{"compound": "amorphous InGaZnO4 of low density (5.53 g/cm³)", "system": "Ga atom (bonded to 4 O; 2.90 Å from the defect) at interstitial H (charge -1; as a hydroxyl; nearest metals Zn at 2.4 Å, In at 2.5 Å, In at 2.5 Å, In at 2.6 Å and Ga at 2.9 Å)", "method": "HSE06 on r²SCAN geometries", "remark": "such values missed their lab check; a learned potential made the glass; it may ionize in a larger cell; metals trap two of the electrons, and in HSE06 such forms are almost never as stable as charge +1", "nuclear quadrupole coupling constant C_Q of ⁷¹Ga [MHz]": -27.5}